Simulation summary

[r2SCAN ΔSCF] α-Al₂O₃, complex of a zirconium dopant on an aluminum site and a zirconium dopant on an aluminum site (Zr_Al–Zr_Al), charge 0, atom: O with 2 Al at 1.83 Å and 2 Zr at 2.17 Å, 2.2 Å from the defect (remark: such values missed their lab check; the ground state's spin is unsure): change in oxygen 1s binding energy from its perfect-crystal value = -0.43 eV, initial-state contribution to the O 1s core-level shift relative to the perfect crystal = -0.05 eV, final-state contribution to the O 1s core-level shift relative to the perfect crystal = -0.38 eV
[rev-vdW-DF2] H-terminated Si(100)-(2×1) (one H per dimer atom), band of the C-C stretch of CH3 bonded to C (mixed with the C-C stretch of CH bonded to two C; the higher in wavenumber of 2 such; 2 modes per cell) at the reacting site after the step Si-H* + Ir(acac)3 → Si-Ir(acac)2* + Hacac, A_cell = 1.2 nm² (remark: the product may have lower forms): d_avg of the bonds involved in the stretching mode = 1.505 Å
[TASK] vacancy on the P site near the interface of Al₂O₃ and In-terminated InP (001), site 8.0 Å inside InP from interface 1, where the upper (001) face of InP, terminated by cations, meets Al₂O₃, with 4 In nearest neighbours (remark: one site in one model; the same calculation in HSE06 missed its lab check): disproportionation energy U_eff for 2 D^q → D^(q+1) + D^(q−1), q = 0 = -0.14 eV
[transition-state theory on RPBE with r2SCAN+rVV10's prefactor] one Ni adatom at the A step of Ag(111), the step with a square microfacet (remark: the same calculation in r2SCAN+rVV10 missed its lab check on barriers; functionals disagree on its spin): step-edge diffusion hop rate per path along the lower side of the step at 25 °C = 160000 s⁻¹, step-edge diffusion hop rate per path along the lower side of the step at 100 °C = 4.9e+06 s⁻¹, step-edge diffusion hop rate per path along the lower side of the step at 250 °C = 2.5e+08 s⁻¹, step-edge diffusion hop rate per path along the lower side of the step at 400 °C = 2.2e+09 s⁻¹
[RPBE] a 4-atom Nb cluster on θ-TaN(0001), with a full layer of NH in the places of the next N, unreacted with the surface (remark: the same calculation in r2SCAN+rVV10 missed its lab check; a larger cell may hold a lower, longer shape; rests on an intact structure that is metastable against reacting with the surface; an idealized termination): ΔE(upright or heaped − flat-lying) = -3.23 eV
[r²SCAN] amorphous In-Zn-O with In:Zn = 5:1, In atom (bonded to 5 O; to 6 O without the defect; 3.76 Å from the defect) at an O vacancy (charge +2; the missing O was bonded to 2 In and 1 Zn; nearest metals Zn at 2.1 Å, In at 2.5 Å, In at 2.5 Å, Zn at 2.6 Å and In at 3.4 Å) (remark: not checked against measurements; a learned potential made the glass; without the cell's charged background, about 0.2 eV higher per unit of positive charge; with the core hole its sign may differ): initial-state chemical shift of the In 1s binding energy from its mean in the defect-free film = -0.14 eV, defect-induced initial-state shift in the In 1s binding energy of the same atom = 0.04 eV
[GGA-PBEsol] 4H-SiC(0001) with 1 ML of OH atop the surface Si atoms, band of the Mo-O stretch of O bonded to Mo (mixed with the bend of OH bonded to Si; one mode per cell) at the reacting site after the step O-H* + MoO2Cl2 → O-MoO2Cl* + HCl, A_cell = 1.0 nm² (remark: an idealized termination; the product may have lower forms): vibrational frequency in the harmonic approximation = 948 cm-1
[ωB97M-V/SMD//B3LYP-D4] H₃O⁺-mediated Si–N hydrolysis in the SiN_x cluster model Si(NH₂)₂(OH)-NHSiH₃ in aqueous acid, microsolvated by 6 extra waters, 1 mol/L etchant, associative route (remark: this method missed its lab check): product complex (PC) electronic energy relative to infinitely separated reactants = -185.9 kJ mol⁻¹
[harmonic transition-state theory on rev-vdW-DF2] dissociation of adsorbed RhCl(CO)₂ into adsorbed Rh(CO)₂ and Cl on H-precovered Rh(211) (11.2 H atoms per nm²), lateral cell area: 1.07 nm² (remark: this method missed its lab check on clean surfaces' barriers; the barrier may be too high, as the path starts above the reactants' lowest state; may be too fast, as any rise to the separated fragments isn't counted): base-10 logarithm of the forward reaction rate constant in s⁻¹ at 200 °C = 7.9, base-10 logarithm of the forward reaction rate constant in s⁻¹ at 300 °C = 8.8, base-10 logarithm of the forward reaction rate constant in s⁻¹ at 400 °C = 9.4
[rev-vdW-DF2] TiF4 adsorbed on Si-terminated C54-TiSi2(111) precovered with 5.9 I per nm², 1.36 nm² cell (remark: this method missed its lab check on clean surfaces; the layer has a lower arrangement that the search missed): energy of adsorption (negative = exothermic) = -0.28 eV, ΔE_ads relative to the clean surface (positive = weaker adsorption) = -0.05 eV
[ωB97M-V/C-PCM//B3LYP-D4] HF/HCl-induced Si–N scission in Si(CH₂SiH₃)(OH)₂-NHSiH₃ (a cluster mimicking SiCN) in aqueous medium, associative reaction path, 1 M etchant as a preformed complex, 3 added explicit waters (remark: this method missed its lab check): relative Gibbs energy of the pre-reactive complex (25 °C, separated reactants as zero) = -6.1 kJ mol⁻¹, Gibbs free energy of the first transition state (Si-F bond formation) relative to the separated reactants at 25 °C = 16.8 kJ mol⁻¹, ΔG(INT) vs. separated reactants (adduct, 25 °C) = -16.1 kJ mol⁻¹, Gibbs free energy change ΔG on going from the separated reactants to the second TS (Si–N scission) at 25 °C = -14.6 kJ mol⁻¹, free energy of the product complex with respect to the isolated reactants at 25 °C = -85.3 kJ mol⁻¹
[HSE06 ΔSCF on r2SCAN+rVV10 geometries] amorphous SiO₂ surface at a coverage of 4.1 OH per nm², surface O atom (bonded to H and Si, and to Hf of the adsorbate; 0.6 Å below the adsorbate-free surface's top heavy atom) beside intact adsorbed Hf(OEt)4, adsorption density 0.34 nm⁻² (remark: its lab check passed, but had no case like this; one small patch, and a learned potential made the glass; the surface is metastable, as it has a lower form; at best metastable, as a reacted form is lower): O 1s core-level binding energy (CLBE, from the surface's pre-adsorption vacuum level, aligned to one measured peak) = 539.40 eV, oxygen 1s core-electron binding energy shift (ΔCEBE) from the same level in the substrate = 1.23 eV